Formula, Symmetry, Method, Density of states N(E) averaged over approximately EF ± 0.4 eV [states/eV per atom], Degree of spin polarisation around EF [%], Maximum local spin moment [μ_B]
W4Mn3Cr5Ge2Si2, "Fmm2, no. 42", HSE06, 0.366, 10.30, 3.481